Compound	Symmetry	Functional	Shear modulus [GPa]	Modulus of elasticity [GPa]
CaRb₂F₄	I4/mmm	r2SCAN+rVV10	20	52